First-principles data

the reaction NH3* → NH2* + H* on Si-terminated NbSi2(10-12) precovered with 5.9 N per nm², 1.53 nm² cell / rev-vdW-DF2 (remark: this method missed its lab check on clean surfaces' barriers; the layer has a lower arrangement that the search missed; the surface itself rearranges; counts from the reactant's rearranged layer; the top may be too high, as its layer is in a higher form than the reactant's) / change in transition-state energy from the clean surface, with both energies relative to the gas: -0.07 eV